First-principles data

monoclinic InMgCuTe3 (Cm), hole-type charge carriers | HSE06 + SOC | maximum power factor divided by relaxation time at 300 K: 7.0 ×10¹⁰ W/(m K² s) | maximum power factor divided by relaxation time at 600 K: 21 ×10¹⁰ W/(m K² s) | maximum power factor divided by relaxation time at 900 K: 36 ×10¹⁰ W/(m K² s)
rhombohedral ErHCl (R-3m), hole-type charge carriers | r²SCAN + SOC (remark: The undoped crystal's own electrons and holes change the coefficient by 10 μV/K or more up to 10²⁰ per cm³ at 300 K, up to 10²⁰ at 600 K and up to 10²¹ at 900 K, and the second set's often at heavier doping and lower temperature too. Those values, of which some even have their sign reversed, hang on the overlap, and on giving electrons and holes the same relaxation time. r2SCAN can close a real gap. In the DFT code and without spin-orbit coupling, HSE06 gives these bands no gap) | maximum power factor divided by relaxation time at 300 K: 0.26 ×10¹⁰ W/(m K² s) | maximum power factor divided by relaxation time at 600 K: 0.66 ×10¹⁰ W/(m K² s) | maximum power factor divided by relaxation time at 900 K: 0.63 ×10¹⁰ W/(m K² s)
triclinic WSrON2 (P1), electrons as charge carriers | HSE06 + SOC | maximum power factor divided by relaxation time at 300 K: 9.9 ×10¹⁰ W/(m K² s) | maximum power factor divided by relaxation time at 600 K: 24 ×10¹⁰ W/(m K² s) | maximum power factor divided by relaxation time at 900 K: 34 ×10¹⁰ W/(m K² s)
rhombohedral AlSc3O6 (R-3), hole-type charge carriers | r²SCAN + SOC | maximum power factor divided by relaxation time at 300 K: 21 ×10¹⁰ W/(m K² s) | maximum power factor divided by relaxation time at 600 K: 27 ×10¹⁰ W/(m K² s) | maximum power factor divided by relaxation time at 900 K: 29 ×10¹⁰ W/(m K² s)
K2NaInAs2 (Ibam), holes | HSE06 + SOC | maximum power factor divided by relaxation time at 300 K: 6.1 ×10¹⁰ W/(m K² s) | maximum power factor divided by relaxation time at 600 K: 12 ×10¹⁰ W/(m K² s) | maximum power factor divided by relaxation time at 900 K: 16 ×10¹⁰ W/(m K² s)
tetragonal ZrGeO4 (zirconium germanate) (I41/amd), electrons as charge carriers | r²SCAN + SOC | maximum power factor divided by relaxation time at 300 K: 9.3 ×10¹⁰ W/(m K² s) | maximum power factor divided by relaxation time at 600 K: 27 ×10¹⁰ W/(m K² s) | maximum power factor divided by relaxation time at 900 K: 43 ×10¹⁰ W/(m K² s)
LaZnSbO (P4/nmm), electrons | r²SCAN + SOC (remark: The undoped crystal's own electrons and holes change the coefficient by 10 μV/K or more up to 10¹⁹ per cm³ at 300 K, up to 10¹⁹ at 600 K and up to 10²⁰ at 900 K, and the second set's often at heavier doping and lower temperature too. Those values hang on the gap, and on giving electrons and holes the same relaxation time. r2SCAN can close a real gap. HSE06 gives these bands a gap of 0.36 eV) | maximum power factor divided by relaxation time at 300 K: 3.9 ×10¹⁰ W/(m K² s) | maximum power factor divided by relaxation time at 600 K: 7.8 ×10¹⁰ W/(m K² s) | maximum power factor divided by relaxation time at 900 K: 10 ×10¹⁰ W/(m K² s)
rhombohedral KH3F4 (R-3c), hole-type charge carriers | r²SCAN + SOC (remark: The holes are so heavy that they may hop rather than move in bands, which the calculation assumes) | maximum power factor divided by relaxation time at 300 K: 11 ×10¹⁰ W/(m K² s) | maximum power factor divided by relaxation time at 600 K: 11 ×10¹⁰ W/(m K² s) | maximum power factor divided by relaxation time at 900 K: 9.8 ×10¹⁰ W/(m K² s)
orthorhombic WMg3N3 (Cmcm), hole-type charge carriers | r²SCAN + SOC (remark: The undoped crystal's own electrons and holes change the coefficient by 10 μV/K or more up to 10²⁰ per cm³ at 300 K, up to 10²⁰ at 600 K and up to 10²¹ at 900 K, and the second set's often at heavier doping and lower temperature too. Those values, of which some even have their sign reversed, hang on the overlap, and on giving electrons and holes the same relaxation time. r2SCAN can close a real gap) | maximum power factor divided by relaxation time at 300 K: 0.43 ×10¹⁰ W/(m K² s) | maximum power factor divided by relaxation time at 600 K: 0.022 ×10¹⁰ W/(m K² s)
tetragonal InAgGeS4 (I-4), electrons as charge carriers | r²SCAN + SOC | maximum power factor divided by relaxation time at 300 K: 2.1 ×10¹⁰ W/(m K² s) | maximum power factor divided by relaxation time at 600 K: 5.5 ×10¹⁰ W/(m K² s) | maximum power factor divided by relaxation time at 900 K: 9.7 ×10¹⁰ W/(m K² s)
monoclinic As5Te7I (Cm), hole-type charge carriers | HSE06 + SOC | maximum power factor divided by relaxation time at 300 K: 11 ×10¹⁰ W/(m K² s) | maximum power factor divided by relaxation time at 600 K: 17 ×10¹⁰ W/(m K² s) | maximum power factor divided by relaxation time at 900 K: 22 ×10¹⁰ W/(m K² s)
wulfenite (PbMoO4) (I41/a), electrons | HSE06 + SOC | maximum power factor divided by relaxation time at 300 K: 21 ×10¹⁰ W/(m K² s) | maximum power factor divided by relaxation time at 600 K: 37 ×10¹⁰ W/(m K² s) | maximum power factor divided by relaxation time at 900 K: 45 ×10¹⁰ W/(m K² s)
NASICON-type silver titanium phosphate, hole-type charge carriers | HSE06 + SOC | maximum power factor divided by relaxation time at 300 K: 11 ×10¹⁰ W/(m K² s) | maximum power factor divided by relaxation time at 600 K: 17 ×10¹⁰ W/(m K² s) | maximum power factor divided by relaxation time at 900 K: 16 ×10¹⁰ W/(m K² s)
benitoite-type MgKP3O9, electrons as charge carriers | r²SCAN + SOC | maximum power factor divided by relaxation time at 300 K: 3.0 ×10¹⁰ W/(m K² s) | maximum power factor divided by relaxation time at 600 K: 8.4 ×10¹⁰ W/(m K² s) | maximum power factor divided by relaxation time at 900 K: 16 ×10¹⁰ W/(m K² s)
tetragonal NbCu2AgSe4 (P-42m), electrons as charge carriers | r²SCAN + SOC | maximum power factor divided by relaxation time at 300 K: 10 ×10¹⁰ W/(m K² s) | maximum power factor divided by relaxation time at 600 K: 23 ×10¹⁰ W/(m K² s) | maximum power factor divided by relaxation time at 900 K: 31 ×10¹⁰ W/(m K² s)
AgZn2AlSe4 (I-42m), holes | HSE06 + SOC | (PF/τ)_max (300 K, abs(S) ≥ 100 μV/K): 9.0 ×10¹⁰ W/(m K² s)